Computed values

DFT (r2SCAN) predicts that Al substituting for Ti at the (011) twin boundary in C54 TiSi2 (substituting on the most compressed Ti site, one solute atom per 1.13 nm², with a the shortest axis and c the longest) (remark: not checked against measurements) has a solute segregation energy, referenced to a substitutional site in bulk TiSi₂ (negative values favour segregation) of 0.10 eV.

RPBE+D4 predicts that B substituting for Si at the coincidence interface of C54 TiSi2(001) with two sheets of graphene (one solute atom per 0.59 nm², matched at 1:4 surface cells, rotated by 0.1°, graphene strained by -2.8% and -3.4%, with a the shortest axis and c the longest) (remark: not checked against measurements; an idealized interface, with no sites tried inside the graphene) has an E_seg,min (from a substitutional site in bulk TiSi₂, negative if bound) of -1.45 eV.

DFT (r2SCAN) predicts that S substituting for Ti at the coincidence interface of C54 TiSi2(001) with Si-terminated 3C-SiC(111) (substituting for Ti 1.3 Å from the interface plane, one solute atom per 0.59 nm², matched at 3:7 surface cells, rotated by 10.7°, SiC strained by 1.6% and 1%, with a the shortest axis and c the longest) (remark: not checked against measurements; an idealized interface, with no sites tried inside the SiC; the solute relaxes over 1 Å off that site) has a solute segregation energy, referenced to a substitutional site in bulk TiSi₂ (negative values favour segregation) of -2.78 eV.

DFT (r2SCAN) gives Cl substituting for Ti at the coincidence interface of C54 TiSi2(001) with bcc Ta(110) (substituting for Ti 0.7 Å from the interface plane, one solute atom per 1.18 nm², matched at 6:15 surface cells, rotated by 10.7°, Ta strained by 1.6% and 0.2%, with a the shortest axis and c the longest) (remark: not checked against measurements; an idealized interface, with no sites tried inside the Ta; the solute relaxes over 1 Å off that site) a solute segregation energy, referenced to a substitutional site in bulk TiSi₂ (negative values favour segregation) of -3.24 eV.

DFT (r2SCAN) gives Al substituting for Ti at the coherent interface of C54 TiSi2(001) with O-terminated α-quartz SiO2(0001) (one solute atom per 0.59 nm², matched at 1:1 surface cells, rotated by 0.1°, SiO2 strained by -2.9% and -3.4%, with a the shortest axis and c the longest) (remark: not checked against measurements; an idealized interface, with no sites tried inside the SiO2; the solute relaxes over 1 Å off that site) an E_seg,min (from a substitutional site in bulk TiSi₂, negative if bound) of -2.79 eV.

DFT (r2SCAN) gives S substituting for Si at the metastable form of the coincidence interface of C54 TiSi2(001) with N-terminated wurtzite AlN(000-1) (substituting on the most open Si site, one solute atom per 0.79 nm², matched at 4:9 surface cells, rotated by 0.1°, AlN strained by 2.5% and 1.9%, with a the shortest axis and c the longest) (remark: not checked against measurements; an idealized interface, with no sites tried inside the AlN; the clean interface may be only metastable; the solute relaxes over 1 Å off that site) a solute segregation energy, referenced to a substitutional site in bulk TiSi₂ (negative values favour segregation) of -0.34 eV.